Computed values

Crystal & Space group & System & experiment & Method & Remark & Calculated band gap [eV] \\
\hline
Bi2 Sn1 Ti6 & P6̄2m & same cell size and shape as Zr₆SnBi₂ & - & HISS & - & 0.00 \\
MnSe & P63/mmc & - & MnSe (NaCl type, Fm-3m): band gap = 2.5 eV & WC & not the ground state & 0.00 \\
MgHgPb2As4 & I-4 & +1% biaxial strain in the (001) plane & - & mBJ & - & 0.00 \\
Heusler FeCo2In & Fm-3m & - & - & HISS & - & 0.00 \\
As2 Cd1 Ge2 P2 Zn1 & C2 & +3% shear deformation between [010] and [100] & - & HSE06 & - & 1.20 \\
Ag1 Ba2 O4 Y1 & P4/mmm & - & - & HSE06 & - & 3.24 \\
Al1 Ga4 P5 & R3m & +2.4% biaxial strain parallel to (0001) & - & HSE06 & - & 2.07 \\
Co1 H6 K1 Zn1 & P312 & - & - & SCAN0 & - & 4.30 \\
C₄H₁₀Cl₂N₁₀Zn & C2/c & +2.4% biaxial strain parallel to (001) & - & MS1 & - & 4.81 \\
Co1 Rh1 Ru1 & Pmm2 & - & - & LDA (VWN) & - & 0.00 \\
Be2 S1 Te3 Zn2 & R3m & +2.25% shear deformation between [112̄0] and [0001] & - & SCAN+rVV10 & - & 1.04 \\
FeIr6Cu & P4/mmm & -2.4% uniaxial strain along [110] & - & rVV10 & - & 0.00 \\